| Formula | Space group | Case | Method | Mean atomic volume [Å³ per atom] |
|---|---|---|---|---|
| orthorhombic YSeI | Pmmn | ε$_{biax}$ = -2% in the (001) plane | optB88-vdW | 34.8 |